When Ru2La2Ge [C2/c] is calculated with DFT (r2SCAN), the quadrupole coupling size (Ru) is 97.9 MHz, the highest NQR line (Ru) is 26.3 MHz, the field gradient Vzz (Ge) is -7.38 ×10²¹ V/m², the field gradient's asymmetry (Ge) is 0.09, the quadrupole coupling size (Ge) is 35.0 MHz and the highest NQR line (Ge) is 5.82 MHz.

We ran DFT (r2SCAN) on SnInMg2Sr [I4mm] and found that its quadrupole coupling size (Mg) is 3.19 MHz, its highest NQR line (Mg) is 0.952 MHz, its field gradient Vzz (In) is 0.76 ×10²¹ V/m², its field gradient's asymmetry (In) is 0.00, its quadrupole coupling size (In) is 14.2 MHz and its highest NQR line (In) is 2.37 MHz.

We ran DFT (r2SCAN) on GaCoV [P63/mmc] and found that its quadrupole coupling size (Co) is 18.5 MHz, its highest NQR line (Co) is 3.97 MHz, its field gradient Vzz (Ga) is 3.58 ×10²¹ V/m², its field gradient's asymmetry (Ga) is 0.00, its quadrupole coupling size (Ga) is 14.8 MHz and its highest NQR line (Ga) is 7.39 MHz.

When ordered InAs0.5P0.5 [I-42d] is calculated with r2SCAN+rVV10, the quadrupole coupling size (As) is 3.74 MHz, the highest NQR line (As) is 1.87 MHz, the field gradient Vzz (P) is 0.24 ×10²¹ V/m² and the field gradient's asymmetry (P) is 0.00.

When Ga2Pt2FeMnTi2 [P-4m2] is calculated with DFT (r2SCAN), the quadrupole coupling size (Mn) is 1.66 MHz, the highest NQR line (Mn) is 0.499 MHz, the field gradient Vzz (Fe) is -0.06 ×10²¹ V/m², the field gradient's asymmetry (Fe) is 0.00, the field gradient Vzz (Ga) is 1.23 ×10²¹ V/m² and the field gradient's asymmetry (Ga) is 0.20.

We ran DFT (r2SCAN) on GaFe2La [Pmma] and found that its quadrupole coupling size (Ga) is 15.0 MHz and its highest NQR line (Ga) is 7.75 MHz.

We ran r2SCAN+rVV10 on Tl3LiNa2I6 [C2/m] and found that its quadrupole coupling size (Li) is 0.016 MHz and its highest NQR line (Li) is 0.008 MHz.

We ran DFT (r2SCAN) on Ga3Zr5S [P63/mcm] and found that its quadrupole coupling size (S) is 4.87 MHz and its highest NQR line (S) is 2.43 MHz.

When NpInCsSe3 [P21/m] is calculated with r2SCAN+rVV10, the quadrupole coupling size (In) is 133 MHz and the highest NQR line (In) is 21.9 MHz.

We ran DFT (r2SCAN) on PdSr2Ge [Amm2] and found that its quadrupole coupling size (Ge) is 17.7 MHz and its highest NQR line (Ge) is 2.92 MHz.

We ran DFT (r2SCAN) on YAcCo4B4 [P4/mmm] and found that its quadrupole coupling size (Co) is 14.2 MHz and its highest NQR line (Co) is 3.03 MHz.

When Tl2Ta2HP7O24 [P21/m] is calculated with DFT (r2SCAN), the quadrupole coupling size (H) is 0.210 MHz and the highest NQR line (H) is 0.161 MHz.

We ran DFT (r2SCAN) on SrNi2Rh [R-3m] and found that its quadrupole coupling size (Ni) is 3.99 MHz, its highest NQR line (Ni) is 2.00 MHz, its field gradient Vzz (Rh) is -2.89 ×10²¹ V/m² and its field gradient's asymmetry (Rh) is 0.00.

When Mg6CrO8 [Fm-3m] is calculated with r2SCAN+U, the quadrupole coupling size (Cr) is 39.6 MHz and the highest NQR line (Cr) is 19.8 MHz.

When InIr2NiB [P4/mmm] is calculated with DFT (r2SCAN), the quadrupole coupling size (In) is 96.6 MHz, the highest NQR line (In) is 16.1 MHz, the field gradient Vzz (B) is 0.48 ×10²¹ V/m², the field gradient's asymmetry (B) is 0.00, the quadrupole coupling size (B) is 0.475 MHz and the highest NQR line (B) is 0.237 MHz.

When Ta2CoF12 [P-1] is calculated with r2SCAN+U+rVV10, the quadrupole coupling size (Ta) is 402 MHz and the highest NQR line (Ta) is 84.9 MHz.